Calculated properties

NbRuBi (space group F4̄3m, No. 216); PET-OMat-S+D3(BJ) (machine-learned potential) (remark: without LO-TO splitting); highest optical phonon frequency at Γ 214 1/cm
AgCuMgSnTe4 (space group I-4); evGW0@r²SCAN; calculated minimum direct band gap 0.660 eV
Cs₂PbMnBr₆ (space group P3̄m1, No. 164); r²SCAN+rVV10; cell volume per atom 36 Å3/atom
MgHfN₂ (space group I4₁/amd, No. 141); AM05 (remark: doubtful: it includes the strain energy of another functional's geometry); ΔHf -1.7 eV atom⁻¹
Mg2ZrIn5 (space group C222); DFT (r2SCAN); cell volume per atom 23 Å3/atom
15R-silicon carbide, -0.8% uniaxial strain parallel to [112̄0]; hybrid DFT (HSE06); calculated Eg 2.8 eV; vs experiment: unstrained SiC (15R, R3m): band gap 2.99 eV (indirect, exciton gap)
AlNbO4 (space group I-4m2), -1% biaxial strain in the (001) plane; DFT (r2SCAN) (remark: without LO-TO splitting); highest optical phonon frequency at Γ 738 1/cm
L12 TiPt₃ (space group Pm3̄m, No. 221), +1% uniaxial strain parallel to [111]; optB86b-vdW; average DOS within approximately ±0.2 eV of the Fermi level 0.461 states/eV per atom; mean carrier speed at the Fermi energy 2.436 10⁵ m/s; E_strained − E_unstrained 1.655 meV atom⁻¹; longitudinal stress in uniaxial tension (+) or compression (−) 3.595 GPa
YSc₂InN₄ (space group P4/mmm, No. 123), (001)-plane biaxial strain: +1%; SOGGA; lowest zone-center optical phonon frequency (negative if imaginary) -57.40 1/cm
Sc₃SiC (space group Pm3̄m, No. 221); DFT (PBEsol); νH 0.184; vL (polycrystal) 8.327 km/s; isotropic aggregate VS 5.183 km/s; elastic Debye temperature θD 663.2 K
Zr₅Zn (space group P4/mmm, No. 123); PET-MAD-S 1.6 (machine-learned potential); ΔHf -0.1 eV atom⁻¹
InGaAl4P2As4 (space group Cm), on the lattice of InGaAl4P2Sb4; DFT (r2SCAN) (remark: without LO-TO splitting); highest optical phonon frequency at Γ 344 1/cm
Ca₂Mg₂Ag₃AuZn₂ (space group C2, No. 5); DFT (PBEsol); average DOS within approximately ±0.4 eV of the Fermi level 0.457 states/eV per atom; largest normal-mode wavenumber at the simulation cell's Brillouin-zone center 249.2 1/cm; mixing energy relative to CaMgAu₂Zn and CaMgAg₂Zn in the I4̄m2 structure -1.935 meV atom⁻¹
SnMn₂S₆ (space group P3̄m1, No. 164), at the lattice parameters of TiMn₂S₆; DFT (LDA); average DOS within approximately ±0.2 eV of the Fermi level 0.366 states/eV per atom; spin polarization near EF -33.54 %; maximum local spin moment 2.756 Bohr magnetons
Ca₂CdS₃ (space group Immm, No. 71); DFT (PBEsol) (remark: doubtful); hole effective mass (harmonic mean over directions) 0.601 mₑ
Ge₅Si₂C (space group Cmm2, No. 35), at p = 4 GPa; DFT (PBEsol); average DOS within approximately ±0.2 eV of the Fermi level 0.072 states/eV per atom